Q: What does AM05 give for Al_{Mg} in MgPbSSe (P6̄m2, hexagonal) (25% Al-doped, at a (0001) biaxial strain of +1.6% (ordered structure's axes))?
A: The calculated largest gap near EF is 0.326 eV and the calculated ε(lowest unoccupied) − ε(highest occupied) is 0.000 eV.

Task: estimate the HSE06 result for Ge_{P} (site 7 of 7) in In₄Ga₃P₇ (R3m, rhombohedral) (1 in every 21 substituted).
Answer: calculated largest gap near EF 0.818 eV and calculated ε(lowest unoccupied) − ε(highest occupied) 0.000 eV